First-principles data

| Crystal | Space group | Functional | Energy relative to the P-421m structure [meV/atom] |
|---|---|---|---|
| h-O₃W | P6/mmm | SevenNet-0 (machine-learned potential) | 6.49 |